compound	space group	method	lattice constant a [Å]	lattice constant c [Å]	density [g/cm³]	mean distance to the nearest neighbour [Å]
trigonal ordered Ga$_{0.5}$Al$_{0.5}$Sb	P3m1	GGA-PBEsol	4.330	7.135	4.877	2.656